First-principles data

Within PBEsol, LaAgN [P4/nmm] is found to have an average DOS within approximately ±0.2 eV of the Fermi level of 0.222 states/eV per atom, a G_VRH of 53.18 GPa, an aggregate Young's modulus Y (VRH) of 135.9 GPa, a C11 of 175.2 GPa, a C12 of 87.35 GPa and a C13 of 57.65 GPa. Within HSEsol+SOC, CGe₃Sn₄ [P-4m2] is found to have an average DOS within approximately ±0.2 eV of the Fermi level of 0.048 states/eV per atom. Within HSEsol, VSi₂ (vanadium disilicide) [Cmcm] (at the lattice parameters of TiSi₂) is found to have a lowest optical phonon frequency at Γ (imaginary shown as negative) of 131.4 cm-1. Within WC, BiCa₄ISSe [I-4m2] is found to have a V/N of 28.6 Å³ per atom.